PbSi7C8 (P3m1), at 5 GPa / GFN1-xTB (tight binding) / cell volume per atom 11.7 Å^3/atom